rSCAN predicts that zirconium monosilicide (ZrSi) (Pm$\bar{3}$m) has a density of electronic states g(E) within roughly 0.4 eV on either side of the Fermi level of 1.213 states/eV per atom and a ΔE (vs. Cmmm phase) of 255.2 meV per atom.
LDA predicts that ordered MgS$_{0.5}$Se$_{0.5}$ (P$\bar{4}$m2) (remark: doubtful: the pseudopotential, basis or grid may have caused an error) has a lowest optical phonon frequency at Γ (imaginary shown as negative) of 152.5 cm^-1.